{"formula": "zinc-blende gallium arsenide", "case": "+0.75% shear strain between [110] and [001]", "xc": "DFT (LDA)", "strain energy per atom [meV atom⁻¹]": 0.228, "stress in shear [GPa]": 0.425}
{"formula": "LiC2N3", "sg": "Cmcm, no. 63", "xc": "rVV10", "conduction-band effective mass [mₑ]": 1.07}
{"formula": "Bi2As2STe5", "sg": "R3m, no. 160", "case": "on the lattice of Bi2Sb2STe5", "xc": "rVV10", "lowest ω_opt(Γ) (< 0 if imaginary) [cm⁻¹]": -31.75}
{"formula": "La2Al2O2Se3S", "sg": "Pmc21, no. 26", "xc": "DFT-HSE06", "lowest ω_opt(Γ) (< 0 if imaginary) [cm⁻¹]": 61.91}
{"formula": "Au2Al2SeS3", "sg": "C2", "xc": "DFT-PBEsol", "volume [Å^3/atom]": 20.8}
{"formula": "TaNbAs4", "sg": "Cm", "case": "+1.5% uniaxial strain along [001]", "xc": "DFT-PBEsol", "lowest ω_opt(Γ) (< 0 if imaginary) [cm⁻¹]": 125.7}
{"formula": "CaY2S3O", "sg": "Cm, no. 8", "xc": "DFT-r2SCAN", "volume [Å^3/atom]": 22.9}
{"formula": "Sr2SiF8", "sg": "C2/m, no. 12", "case": "+3% uniaxial strain along [001]", "xc": "WC", "theoretical minimum direct band gap [eV]": 6.707}
{"formula": "HfZr2S3Se3", "sg": "P3m1, no. 156", "xc": "MACE-MPA-0+D3(BJ) (machine-learned potential)", "lowest ω_opt(Γ) (< 0 if imaginary) [cm⁻¹]": 15.54}
{"formula": "rubidium ruthenium oxide (Rb4RuO4)", "sg": "C2/m, no. 12", "xc": "TPSSh", "theoretical band gap Eg [eV]": 1.39}
{"formula": "Li3WO3F3", "sg": "R3, no. 146", "xc": "DFT-HSE06", "remark": "without LO-TO splitting", "highest phonon wavenumber at q = 0 (without LO–TO splitting) [cm⁻¹]": 971}
{"formula": "CaAl2Se4", "sg": "I-4", "xc": "DFT-r2SCAN", "remark": "without LO-TO splitting", "highest phonon wavenumber at q = 0 (without LO–TO splitting) [cm⁻¹]": 391}